Simulation summary

Pa3Sb4 (space group I-43d), La substituting for Pa, 1 in 12 / r²SCAN / unit-cell edge length a: 9.185 Å / average distance from the dopant site to its 8 nearest neighbors: 3.254 Å / relative change in volume per atom: 1.336 %
Mo2SeTe3 (space group P3m1), Bi substituting for Se, 1 in 4 / r2SCAN+D3(BJ) / energy of substitution: 1.9 eV